Compound, Symmetry, Case, Method, Remark, Result
BeHg3S4, Amm2, -, r²SCAN, -, direction-averaged hole mass m_h (harmonic mean) 0.215 m0
In2S, P31m, -, SevenNet-0 (machine-learned potential), -, formation energy per atom -0.31 eV/atom
In4AlPAs4, I-4m2, "substitutional Si impurity at the As site (next to 2 Al and 2 In), 1 in 12", GGA-PBEsol, doubtful: it relaxed to a cell whose proportions differ from the given one's by over 8%, theoretical HOMO-LUMO gap 0.000 eV
Ti8Ta2Al4C5Cl, Cm, far pair, HSE, -, density of states within about 0.4 eV of the Fermi energy 0.324 states/eV per atom
Sc6IrAs2, P-62m, "(10-10) surface plane, 19.0 Å film", LDA, doubtful: it includes the strain energy of another functional's geometry, specific surface energy 1.21 J m⁻²
TaTi2Nb12, I4/m, -, GGA-PBEsol, -, transverse wave speed c_T in a polycrystalline solid 1.956 km/s; elastic Debye temperature θ_D 254.9 K
ZrAu2, -, "(100) film, about 7 Å thick, with Cu for the outermost Au", r²SCAN, doubtful, work function φ 3.73 eV
rock-salt HfC, Fm-3m, "F substituting for C, 1 in 16", GAM, -, density of states within about 0.4 eV of the Fermi energy 0.203 states/eV per atom